r2SCAN+D3(BJ) gives a tin dopant on a selenium site (site 2 of 3) in Se3Zr (P21/m) (1 in 24) a lattice parameter a of 5.321 Å, a b of 3.750 Å, a c lattice constant of 9.722 Å, a mean dopant–nearest-neighbour distance of 2.648 Å and a change in average atomic volume of -0.718 %.
DFT-r2SCAN predicts that a phosphorus dopant on an oxygen site in Cu6MoO8 (Pm-3) (1 in 16) has a lattice parameter a of 5.491 Å, a mean dopant-site bond length (CN = 4) of 2.365 Å and a change in average atomic volume of 3.090 %.
DFT-r2SCAN predicts that ScSbS (P4/nmm) has a lattice parameter a of 3.993 Å, a c lattice constant of 8.208 Å, a density of 5.045 g cm⁻³, an average nearest-neighbor distance of 2.641 Å and a mean interatomic distance between sulfur and its 5 nearest neighbouring atoms of 2.810 Å.
DFT-PBEsol gives AsCrPd (Pnma) a lattice parameter a of 6.242 Å, a b of 3.775 Å, a c lattice constant of 7.544 Å, a density of 8.719 g cm⁻³, an average nearest-neighbor distance of 2.455 Å and a minimum interatomic distance of 2.407 Å.
DFT-r2SCAN gives Cl substituting for C (site 1 of 3) in 6H-SiC (P63mc) (1 in 24) a lattice parameter a of 3.103 Å, a c lattice constant of 15.26 Å and a change in average atomic volume of 2.652 %.
DFT-r2SCAN gives an aluminum dopant on a tin site (9-fold site) in Ca3Ni2Sn4 (C2/m) (1 in 16) a lattice parameter a of 11.18 Å, a b of 4.546 Å, a c lattice constant of 8.657 Å, a mean dopant–nearest-neighbour distance of 2.301 Å and a change in average atomic volume of -0.868 %.
DFT-r2SCAN predicts that Cd substituting for Zn (next to 4 Te) in Hg2Zn2STe3 (Cm) (1 in 8) has a lattice parameter a of 16.25 Å, a b of 4.396 Å, a c lattice constant of 7.565 Å, a mean dopant-site bond length (CN = 4) of 2.779 Å and a change in average atomic volume of 1.397 %.
DFT-r2SCAN predicts that Al substituting for Ga in In2Ga2P3As (Fmm2) (1 in 8) has a lattice parameter a of 8.067 Å, a b of 8.098 Å, a c lattice constant of 11.52 Å, a mean dopant-site bond length (CN = 4) of 2.412 Å and a change in average atomic volume of 0.025 %.
DFT-r2SCAN gives Al6NiRh3 (P3m1) a lattice parameter a of 4.119 Å and a c lattice constant of 10.14 Å.
DFT-r2SCAN predicts that a vanadium dopant on a cadmium site in chalcopyrite As2CdSi (1 in 8) has a lattice parameter a of 5.918 Å, a c lattice constant of 10.86 Å, a mean dopant-site bond length (CN = 4) of 2.535 Å and a change in average atomic volume of -0.864 %.
DFT-r2SCAN gives W substituting for V in VPt4 (C2/m) (1 in 6) a lattice parameter a of 8.766 Å, a b of 3.864 Å, a c lattice constant of 6.199 Å, a mean dopant-site bond length (CN = 12) of 2.754 Å and a change in average atomic volume of 0.552 %.
DFT-r2SCAN gives a molybdenum dopant on a magnesium site in cubic GeMg2 (1 in 32) a lattice parameter a of 6.359 Å, a mean dopant-site bond length (CN = 4) of 2.710 Å and a change in average atomic volume of -0.396 %.
DFT-r2SCAN gives Se substituting for As in MgHgSi2As4 (I-4) (1 in 20) a lattice parameter a of 5.922 Å, a c lattice constant of 10.90 Å, a mean dopant-site bond length (CN = 4) of 2.631 Å and a change in average atomic volume of 0.875 %.
DFT-r2SCAN gives B2Ba2CaPt7 (C2/m) a lattice parameter a of 9.688 Å, a b of 5.594 Å and a c lattice constant of 8.541 Å.
DFT-PBEsol gives a gadolinium dopant on a calcium site in fluorite CaF2 (1 in 8) a lattice parameter a of 5.470 Å, a mean dopant-site bond length (CN = 8) of 2.379 Å and a change in average atomic volume of 2.782 %.
DFT-r2SCAN gives BiCa5Ir2 (Fmmm) a lattice parameter a of 10.92 Å, a b of 10.92 Å and a c lattice constant of 14.91 Å.
r2SCAN+D3(BJ) predicts that an iodine dopant on a selenium site (site 2 of 8) in Pt5Se8Te2 (P3m1) (1 in 32) has a lattice parameter a of 3.808 Å, a c lattice constant of 25.90 Å, a mean dopant-site bond length (CN = 3) of 2.731 Å and a change in average atomic volume of 1.363 %.
DFT-r2SCAN predicts that a zinc dopant on a silicon site in CrB-type SiZr (1 in 12) has a lattice parameter a of 3.770 Å, a b of 9.989 Å, a c lattice constant of 3.766 Å, a mean dopant-site bond length (CN = 9) of 2.740 Å and a change in average atomic volume of 0.627 %.
DFT-r2SCAN gives a barium dopant on a radium site in HfO6RaSnSr (F-43m) (1 in 4) a lattice parameter a of 8.270 Å, a mean dopant-site bond length (CN = 12) of 2.905 Å and a change in average atomic volume of -0.455 %.
r2SCAN+D3(BJ) predicts that a sulfur dopant on a tellurium site in InSiTe3 (P-31m) (1 in 18) has a lattice parameter a of 7.033 Å, a c lattice constant of 7.210 Å, a mean dopant–nearest-neighbour distance of 2.136 Å and a change in average atomic volume of -1.452 %.
DFT-r2SCAN gives a gallium dopant on a cadmium site in CdHgS4Zn2 (Pm) (1 in 4) a lattice parameter a of 6.854 Å, a b of 3.970 Å, a c lattice constant of 6.978 Å, a mean dopant-site bond length (CN = 4) of 2.320 Å and a change in average atomic volume of -0.267 %.
DFT-r2SCAN gives MoPt3 (Pmmm) a lattice parameter a of 2.769 Å, a b of 3.970 Å, a c lattice constant of 5.524 Å, a density of 18.63 g cm⁻³, an average nearest-neighbor distance of 2.716 Å and a minimum interatomic distance of 2.671 Å.
DFT-r2SCAN gives Hg substituting for Al (site 1 of 2) in Al4Zr2C5 (C2/m) (1 in 12) a lattice parameter a of 5.823 Å, a b of 3.362 Å, a c lattice constant of 14.01 Å, a mean dopant-site bond length (CN = 4) of 2.266 Å and a change in average atomic volume of 2.770 %.
DFT-r2SCAN predicts that AgAuCaIn (F-43m) has a lattice parameter a of 6.981 Å.
DFT-PBEsol gives FNPd (P-1) a lattice parameter a of 2.973 Å, a b of 5.232 Å and a c lattice constant of 5.564 Å.
DFT-r2SCAN gives a silicon dopant on a bismuth site in BiF6Rh (R-3) (1 in 4) a lattice parameter a of 5.141 Å, a c lattice constant of 14.67 Å, a mean dopant-site bond length (CN = 6) of 1.721 Å and a change in average atomic volume of -5.189 %.
DFT-r2SCAN predicts that a silicon dopant on an arsenic site (site 1 of 2) in As3NSn2Zn2 (C2) (1 in 12) has a lattice parameter a of 12.25 Å, a b of 5.648 Å, a c lattice constant of 5.569 Å, a mean dopant-site bond length (CN = 4) of 2.553 Å and a change in average atomic volume of -0.235 %.
DFT-r2SCAN predicts that AsPt5Tl (P4/mmm) has a lattice parameter a of 4.040 Å and a c lattice constant of 7.202 Å.
DFT-PBEsol gives an antimony dopant on a tellurium site (next to 2 Cd, 1 Mg and 1 Zn) in CdMg2Te4Zn (Cm) (1 in 16) a lattice parameter a of 16.78 Å, a b of 4.429 Å, a c lattice constant of 7.816 Å, a mean dopant-site bond length (CN = 4) of 2.736 Å and a change in average atomic volume of -0.202 %.
DFT-HSE06 gives Rb2CaZn2S4 (C2/m) a lattice parameter a of 15.45 Å, a b of 4.016 Å, a c lattice constant of 7.830 Å, a density of 3.405 g cm⁻³, an average nearest-neighbor distance of 2.617 Å and an angle β between the conventional lattice vectors a and c of 109.3 deg.
DFT-PBEsol predicts that FeRhS4 (P21/c) has a lattice parameter a of 5.485 Å, a b of 5.482 Å, a c lattice constant of 5.479 Å, a density of 5.784 g cm⁻³, an average nearest-neighbor distance of 2.231 Å and an angle β between the conventional lattice vectors a and c of 90.22 deg.
DFT-r2SCAN predicts that Ta substituting for Nb in ilmenite-type LiNbO3 (R-3) (1 in 8) has a lattice parameter a of 5.210 Å, a c lattice constant of 14.22 Å, a mean dopant-site bond length (CN = 6) of 2.002 Å and a change in average atomic volume of 0.000 %.